{"formula": "amorphous InGaZnO4 of low density (5.53 g/cm³)", "case": "O atom (bonded to 1 In, 1 Ga and 1 Zn; to 1 In, 1 Ga and 2 Zn without the defect; 3.49 Å from the defect) at interstitial H (charge +1; as a hydroxyl; nearest metals Zn at 2.3 Å, Ga at 2.5 Å, In at 2.6 Å, Zn at 2.8 Å and In at 2.9 Å)", "xc": "r2SCAN meta-GGA", "remark": "such values missed their lab check; a learned potential made the glass", "oxygen-17 quadrupolar coupling C_Q [MHz]": 4.22, "electric field gradient asymmetry parameter": 0.81}